Computed values

formula; space group; case; method; remark; result
Hf5Fe4Zn(1 1 0); P4/mmm; d_slab = 4.4 Å; CHGNet 0.3.0 (machine-learned potential); -; surface energy per unit area 1.2 J m-2
AcOCl(1 0 0); P4/nmm; d_slab = 10.5 Å; optPBE-vdW; -; ionisation energy 5.3 eV
Ga3Al3P4As2; P3m1; neutral aluminum vacancy (VAl) (site 3 of 3), 48-atom host supercell, chemical potentials taken from the elemental phases; MACE-MPA-0 (machine-learned potential); -; energy of formation 3.1 eV
AsSeCl; P6_3mc; two-dimensional crystal, 3L; DFT (LDA); doubtful; conduction band minimum below the vacuum level 6.7 eV
RbBeCl3; C2/m; F substituting for Cl (4-fold site), 1 in 18; DFT-PBEsol; -; substitution energy E_sub -2.1 eV
SrNi2Si(1 0 0); Pmmn; d_slab = 6.0 Å; DFT-HSE06; -; average DOS within approximately ±0.2 eV of the Fermi level 0.483 states/eV per atom
Ru4CoNi3; Imm2; -; DFT-r2SCAN; -; magnetic moment per atom 0.2 Bohr magnetons per atom
K4CdBr6; R-3c; neutral cadmium vacancy (VCd), simulation box of 44 atoms; r2SCAN+D3(BJ)-ATM; -; "total magnetization of the cell 2 Bohr magnetons; max. atomic spin moment ms 0.204 Bohr magnetons"